DFT results

monoclinic InGa3AlAs5 in Cm / PET-OMAD-S (machine-learned potential) (remark: without LO-TO splitting) / top zone-centre optical mode 347 cm-1
hexagonal ReRuB4 in P-6m2, neutral Ru monovacancy, 24-atom simulation cell / DFT-PBEsol / DOS within ~0.4 eV of EF 0.265 states/eV per atom
trigonal SnSi2CGe2 in P3m1 / DFT-PBEsol (remark: doubtful) / elastic constant C44 50.09 GPa / VRH Poisson's ratio 0.232 / empirically estimated Vickers hardness 8.949 GPa / longitudinal sound velocity vl (polycrystalline) 5.994 km/s / polycrystalline transverse sound velocity 3.542 km/s / Debye temperature ΘD from the average sound velocity 434.3 K
monoclinic SnGeSeTe in Pm / rev-vdW-DF2 / theoretical Eg (direct) 0.560 eV
Ba2IrO4, slab cut parallel to the (001) plane, around 13 Å in thickness, indices relative to the ordered structure's axes, outermost Ba exchanged for Sr / DFT (LDA) / average nearest-neighbor distance 2.171 angstrom / thickness excluding van der Waals radii 10.55 angstrom / distance from a substituted site to the nearest host atom in the film 2.598 angstrom
orthorhombic HfNCl in Pmmn / PBE+D3(BJ) (remark: doubtful) / average electron effective mass 0.53 m_0
RuPdZnPb in P4mm, neutral Pd-on-Zn antisite, 32-atom cell, from the pure elements / DFT (r2SCAN) (remark: doubtful: it includes the strain energy of another functional's geometry) / E_form 0.77 eV
trigonal Pb2SnS2Se in P3m1, neutral Pb monovacancy (next to 3 S and 3 Se), 24-atom simulation cell, with respect to the elemental phases / DFT-PBE / E_form 1.21 eV